DFT results

Within DFT (r2SCAN), TlIrIO6 (P312) is found to have a formation enthalpy of -0.56 eV atom⁻¹.

Within DFT (r2SCAN), BaMg3In2 (P63/mmc) is found to have a formation enthalpy of -0.30 eV atom⁻¹.

CeCs2Cl5 (Pnma) was studied in r2SCAN+U, where its formation enthalpy equals -2.54 eV atom⁻¹.

UTe2Cl2 (C2/m) was studied in r2SCAN+rVV10, where its formation enthalpy equals -1.42 eV atom⁻¹.

AuCuCaSi2 (I-4m2) was studied in DFT (r2SCAN), where its formation enthalpy equals -0.48 eV atom⁻¹.

Within DFT (r2SCAN), Rh4Mg3Lu (R-3m) is found to have a formation enthalpy of -0.64 eV atom⁻¹.

Within r2SCAN+rVV10, C18H10N2O2S2 (Cc) is found to have a formation enthalpy of -0.08 eV atom⁻¹.

Within DFT (r2SCAN), NiTi2Ge2 (C2/m) is found to have a formation enthalpy of -0.63 eV atom⁻¹.